Calculated properties

r2SCAN and HSE06 gives tetragonal Cs₄K₂CuSi₂O₈ [P4₂/mnm] a clamped-ion dielectric permittivity ε(∞) of 2.76, an ionic dielectric constant ε_ion of 5.74, a refr. index of 1.66, a linear birefringence of 0.019, a sub-bandgap reflectance of 0.062 and an electronic part of the polarisability (αel) of 29.5 Å³ per formula unit.
r2SCAN+rVV10 gives γ-GaSe (calculated at 300 K) a Λ_median of heat-carrying phonons of 120 nm, a median heat-carrier speed of 2.2 km s⁻¹ and a median τph (heat carriers) of 45 ps.